First-principles data

[r²SCAN+rVV10] SrMg5In2 [Immm]: density ρ = 3.45 g cm⁻³, decomposition energy ΔE_d (compound minus competing phases) = 19 meV/atom, cohesive energy (E_coh) = 2.26 eV/atom, N(E_F) = 0.35 per eV per atom
[BEEF-vdW, on RPBE's structures] Rh3Bi2S2 [C2/m], (001) surface: E_ads(H) from BEEF-vdW = 0.46 eV, E_ads(S) from BEEF-vdW = 0.43 eV, E_ads(H) − E_ads(S) (BEEF-vdW) = 0.03 eV
[DFT-r2SCAN] NiGaCrO4 [#91]: B_0 = 216 GPa
[DFT-r2SCAN] Mg2AlAsN4(100) surface [#1] (remark: may be polar): surface energy = 1.7 J/m²